| formula | space group | case | method | remark | only stable charge [e] |
|---|---|---|---|---|---|
| InGaZnO4 (indium gallium zinc oxide) | P2/m, #10 | (Hf_In + H_i) complex, an ordered alloy | HSE06 | shallow levels aren't counted | 2 |
| diamond cubic Si | - | Na_i | HSE06 | shallow levels aren't counted | 1 |
| wurtzite GaN | P63mc | P on N's site next to S on N's site | HSE06 | shallow levels aren't counted | 1 |
| 4H-SiC | P6_3mc, #186 | (Ge_Si + Ge_Si) complex | HSE06 | shallow levels aren't counted | 0 |
| zinc-blende GaAs | F-43m, #216 | (S_As + Zn_Ga) complex | HSE06 | shallow levels aren't counted | 0 |
| zincite (ZnO) | - | H_i | HSE06 | shallow levels aren't counted | 1 |
| β-Ga2O3 | C2/m | F on O's site next to Zr on Ga's site | HSE06 | shallow levels aren't counted | 2 |
| zinc-blende InP | F-43m | Mg on In's site | HSE06 | shallow levels aren't counted | -1 |
| Ge-I | - | (Al_Ge + C_Ge) complex | HSE06 | shallow levels aren't counted | -1 |
| rutile GeO2 | P42/mnm | Ga on Ge's site next to interstitial H | HSE06 | shallow levels aren't counted | 0 |
| cubic In2O3 | - | Zr_In | HSE06 | shallow levels aren't counted | 1 |
| c-BN | - | (Be_B + O_N) complex | HSE06 | shallow levels aren't counted | 0 |
| alpha-SnO | P4/nmm, #129 | (Y_Sn + H_i) complex | HSE06 | shallow levels aren't counted | 0 |
| zinc-blende SiGe | F-43m, #216 | (As_Si + O_i) complex, an ordered alloy | HSE06 | As_Si–O_i(+1) can rearrange into a lower defect; shallow levels aren't counted | 1 |
| CuAu-I ordered InGaAs2 | - | (S_As + Sn_In) complex, an ordered alloy | HSE06 | shallow levels aren't counted | 2 |
| antiferrodistortive SrTiO3 | - | H_i | HSE06 | sensitive to the host's soft mode; the perfect host can distort, which the reference lacks; shallow levels aren't counted | 1 |